First-principles data

Calculations on brannerite-type manganese metavanadate (T/K = 600) with r2SCAN+U yield a median group velocity vg of the heat carriers in the most thermally resistive direction of 1.9 km s⁻¹ and a median lifetime of heat-carrying phonons along the direction of lowest thermal conductivity of 0.48 ps.
Calculations on α-samarium metaborate (T/K = 300) with r2SCAN meta-GGA yield a median group velocity vg of the heat carriers in the most thermally resistive direction of 2.2 km s⁻¹ and a median lifetime of heat-carrying phonons along the direction of lowest thermal conductivity of 4.7 ps.
Calculations on monoclinic PbTi3O7 [P2_1/m] (T/K = 300) with r2SCAN meta-GGA yield a κ-weighted median phonon group velocity for transport along the most conductive direction of 2.1 km s⁻¹ and a τ_median of heat carriers along the axis of largest κ of 2.2 ps.
With r2SCAN+rVV10, we obtain for orthorhombic GeSbS [Pnna] (T/K = 300) a κ-weighted median phonon group velocity for transport along the most conductive direction of 1.6 km s⁻¹ and a τ_median of heat carriers along the axis of largest κ of 46 ps.
Calculations on YTiO3F [C2/m] (at 300 K) with r2SCAN meta-GGA yield a median group velocity vg of the heat carriers in the most thermally resistive direction of 1.7 km s⁻¹ and a median lifetime of heat-carrying phonons along the direction of lowest thermal conductivity of 13 ps.
With r2SCAN+U, we obtain for orthorhombic BaNd2NiO5 [Immm] (T/K = 300) a κ-weighted median phonon group velocity for transport along the most conductive direction of 2.2 km s⁻¹ and a τ_median of heat carriers along the axis of largest κ of 1.8 ps.
Calculations on monoclinic BiScS3 [P2_1/m] (T/K = 600) with r2SCAN+rVV10 yield a median group velocity vg of the heat carriers in the most thermally resistive direction of 1.2 km s⁻¹ and a median lifetime of heat-carrying phonons along the direction of lowest thermal conductivity of 9.3 ps.
With r2SCAN+U, we obtain for orthorhombic NiMnO2(OH) [Cmc2_1] (T/K = 600) a κ-weighted median phonon group velocity for transport along the most conductive direction of 3.3 km s⁻¹ and a τ_median of heat carriers along the axis of largest κ of 2.9 ps.
Calculations on monoclinic palladium diarsenide [C2/c] (T/K = 300) with r2SCAN meta-GGA yield a median group velocity vg of the heat carriers in the most thermally resistive direction of 1.5 km s⁻¹ and a median lifetime of heat-carrying phonons along the direction of lowest thermal conductivity of 98 ps.
Calculations on rhombohedral SrPt(BO3)2 [R-3] (T/K = 300) with r2SCAN meta-GGA yield a median group velocity vg of the heat carriers in the most thermally resistive direction of 1.9 km s⁻¹ and a median lifetime of heat-carrying phonons along the direction of lowest thermal conductivity of 22 ps.
With r2SCAN meta-GGA, we obtain for tetragonal tantalum oxynitride [I4_1md] (T/K = 600) a κ-weighted median phonon group velocity for transport along the most conductive direction of 2.6 km s⁻¹ and a τ_median of heat carriers along the axis of largest κ of 3.6 ps.
With r2SCAN meta-GGA, we obtain for monoclinic Ga(SO4)F [C2/c] (T/K = 300) a κ-weighted median phonon group velocity for transport along the most conductive direction of 2.9 km s⁻¹ and a τ_median of heat carriers along the axis of largest κ of 7.7 ps.
Calculations on orthorhombic ScAlSe3 [Pnma] (T/K = 600) with r2SCAN+rVV10 yield a κ-weighted median phonon group velocity for transport along the most conductive direction of 1.8 km s⁻¹ and a τ_median of heat carriers along the axis of largest κ of 9.6 ps.
Calculations on monoclinic EuTiO3Cl [C2/m] (T/K = 600) with r2SCAN meta-GGA yield a κ-weighted median phonon group velocity for transport along the most conductive direction of 2.1 km s⁻¹ and a τ_median of heat carriers along the axis of largest κ of 2.3 ps.
Calculations on monoclinic tellurium trioxide [C2/m] (T/K = 600) with r2SCAN+rVV10 yield a median group velocity vg of the heat carriers in the most thermally resistive direction of 1.3 km s⁻¹ and a median lifetime of heat-carrying phonons along the direction of lowest thermal conductivity of 18 ps.
With r2SCAN+U, we obtain for monoclinic CrNb2O6 [C2/c] (T/K = 300) a κ-weighted median phonon group velocity for transport along the most conductive direction of 2.8 km s⁻¹ and a τ_median of heat carriers along the axis of largest κ of 7.0 ps.
With r2SCAN meta-GGA, we obtain for monoclinic TlCr3S5 [C2/m] (T/K = 600) a median group velocity vg of the heat carriers in the most thermally resistive direction of 0.94 km s⁻¹ and a median lifetime of heat-carrying phonons along the direction of lowest thermal conductivity of 2.0 ps.
With r2SCAN+rVV10, we obtain for tetragonal RbCaAs [P4/nmm] (T/K = 600) a κ-weighted median phonon group velocity for transport along the most conductive direction of 1.4 km s⁻¹ and a τ_median of heat carriers along the axis of largest κ of 1.3 ps.
Calculations on hexagonal VMo3Se8 [P-6m2] (T/K = 600) with r2SCAN+rVV10 yield a median group velocity vg of the heat carriers in the most thermally resistive direction of 1.6 km s⁻¹ and a median lifetime of heat-carrying phonons along the direction of lowest thermal conductivity of 41 ps.
Calculations on rhombohedral chromium diselenide [R3m] (T/K = 600) with r2SCAN+rVV10 yield a median group velocity vg of the heat carriers in the most thermally resistive direction of 1.3 km s⁻¹ and a median lifetime of heat-carrying phonons along the direction of lowest thermal conductivity of 40 ps.
With r2SCAN+rVV10, we obtain for CrSeS [P63mc] (at 300 K) a κ-weighted median phonon group velocity for transport along the most conductive direction of 2.5 km s⁻¹ and a τ_median of heat carriers along the axis of largest κ of 26 ps.
Calculations on monoclinic KCrP2S7 [C2] (T/K = 300) with r2SCAN meta-GGA yield a median group velocity vg of the heat carriers in the most thermally resistive direction of 1.2 km s⁻¹ and a median lifetime of heat-carrying phonons along the direction of lowest thermal conductivity of 3.1 ps.
Calculations on YbBi2O4I [P4/mmm] (at 300 K) with r2SCAN meta-GGA yield a median group velocity vg of the heat carriers in the most thermally resistive direction of 1.4 km s⁻¹ and a median lifetime of heat-carrying phonons along the direction of lowest thermal conductivity of 43 ps.
Calculations on monoclinic yttrium sesquichloride [C2/m] (T/K = 300) with r2SCAN+rVV10 yield a κ-weighted median phonon group velocity for transport along the most conductive direction of 1.9 km s⁻¹ and a τ_median of heat carriers along the axis of largest κ of 9.1 ps.